Simulation summary

Formula  Symmetry  Functional  Voigt–Reuss–Hill shear modulus [GPa]  Hill Young's modulus E_H [GPa]  Highest zone-center phonon frequency of the computed cell [cm-1]  Poisson's ratio ν_H in the Hill approximation  Isotropic aggregate V_P [km/s]  Polycrystalline shear wave velocity [km/s]
orthorhombic Br2 I4 Li5 Na1  No. 65  DFT (PBEsol)  13.96  34.63  271.6  0.240  3.189  1.865